tetragonal CSe₂ [P4₂/mnm], at 2 GPa by B3LYP => computed Eg 2.56 eV
orthorhombic La₂In₂Ge [Cmcm] by GGA-PBEsol => computed Eg 0.00 eV
ErNiSb [F-43m], on the lattice of ErNiBi by PBEsol+DMFT (remark: 4f levels left out) => computed Eg 0.21 eV
tetragonal ZnBiNO [P4/nmm], at 12 GPa by BLYP => computed Eg 0.95 eV
cubic LuLa₃O [Pm3̄m] by HSE => computed Eg 0.00 eV
Ta3Mo5 [P4/mmm] by HSE => computed Eg 0.00 eV
La3IrNi2Pb3 [P-62m], -1.5% biaxial strain in the (0001) plane by LAK => computed Eg 0.00 eV
GeSiO4 [I41md], +3% biaxial strain in the (001) plane, other dimensions held by QSGW => computed Eg 6.45 eV